DFT results

According to rVV10, a (110) slab of N3O2Zr8 (C2/m, No. 12) (t_film = 11.0 Å) has a vacuum work function of 3.47 eV. According to WC, a (11-20) slab of AuIn2SbSn2 (R-3m, No. 166) (t_film = 5.4 Å) has a vacuum work function of 4.03 eV. According to HISS, a (10-10) slab of Cu2GaMg3Y3 (P-62m, No. 189) (t_film = 12.9 Å) has a vacuum work function of 3.14 eV. At the DFT (LDA) level, a (100) slab of AuSb2Sn (Cmmm, No. 65) (t_film = 11.8 Å) shows a vacuum work function of 4.24 eV. At the DFT-PBEsol level, a (101) slab of Mo2Ta3W (P4/mmm, No. 123) (t_film = 6.1 Å) shows a vacuum work function of 3.94 eV. At the DFT-PBEsol level, a (001) slab of Mn6MoTi5 (Immm, No. 71) (t_film = 6.2 Å) shows a vacuum work function of 4.66 eV. At the r2SCAN+rVV10 level, a 2D sheet of BrCdF2Tl (P4mm, No. 99) (3-layer) (remark: doubtful) shows a vacuum work function of 2.38 eV. At the hybrid DFT (HSE06) level, the (010) surface of CoSn4 (Ccce) (5.7 Å film) shows a vacuum work function of 4.23 eV. According to DFT (r2SCAN), the (110) surface of Sn5Te6 (C2/m) (18.6 Å film) has a vacuum work function of 4.73 eV. According to DFT-PBEsol, a (11-20)-oriented slab of As2MgSn2 (thickness ≈ 8 Å, indices referred to the ordered cell, Ge substituted for the outermost Sn) has a vacuum work function of 4.66 eV. According to HISS+SOC, a (001) slab of Al8Ir2V (Immm, No. 71) (t_film = 16.6 Å) has a vacuum work function of 4.70 eV. At the DFT (r2SCAN) level, a (001) slab of AgW6 (C2/m, No. 12) (t_film = 10.5 Å) shows a vacuum work function of 4.12 eV. According to DFT (LDA), a (100) slab of FeNiTi4 (Cmmm, No. 65) (t_film = 8.4 Å) has a vacuum work function of 3.97 eV. At the DFT (r2SCAN) level, a (010) slab of C4CrHfTi2 (C2/m, No. 12) (t_film = 7.7 Å) shows a vacuum work function of 4.03 eV. According to DFT (r2SCAN), a (001)-oriented slab of MoTa3 (~11 Å thick ({332} of the parent cubic lattice), outermost Ta replaced by Hf) has a vacuum work function of 3.49 eV. According to DFT (r2SCAN), the (110) surface of Fe2Al (I41/amd) (5.0 Å film) has a vacuum work function of 4.13 eV.